{"formula": "monoclinic HfO2", "sg": "P21/c, monoclinic", "case": "zirconium–vacancy complex (Zr_Hf–V_O), on the O site with 4 Hf neighbours at a mean 2.20 Å, net spin 1 μB at charge -1 and 0 μB at charge -2", "xc": "r2SCAN", "remark": "the spin is unsure; one charge would lose its carrier to a band", "total mass-weighted distortion ΔQ (-1/-2) [amu^½ Å]": 1.65, "largest atomic displacement between the -1 and -2 charge states [Å]": 0.07}